{"formula": "the reaction BBB* → B2* + B* on Si-terminated PtSi(011) (axes b < a < c)", "xc": "harmonic transition-state theory on rev-vdW-DF2", "remark": "this method missed its lab check on barriers; the surface itself rearranges", "log10 of the forward rate constant in s⁻¹ (200 °C)": 1.2, "log10 of the forward rate constant in s⁻¹ (300 °C)": 3.3, "log10 of the forward rate constant in s⁻¹ (400 °C)": 4.7}
{"formula": "wurtzite Al0.67Sc0.33N(0001) capacitor with short-circuited Pt(111) electrodes", "case": "8 cation planes thick, ordered alloy with zigzag chains of the rarer cation, fcc Pt strained to fit the film, abrupt single-domain model, at the interface that the polarization points away from", "xc": "r²SCAN+rVV10", "remark": "not checked against measurements", "areal density of contacts from the film's N to the electrode's Pt [per nm²]": 10.9, "shortest length of contacts from the film's N to the electrode's Pt [Å]": 2.09, "mean length of contacts from the film's N to the electrode's Pt [Å]": 2.12, "areal density of contacts from the film's Sc to the electrode's Pt [per nm²]": 14.5, "shortest length of contacts from the film's Sc to the electrode's Pt [Å]": 2.67, "mean length of contacts from the film's Sc to the electrode's Pt [Å]": 3.32}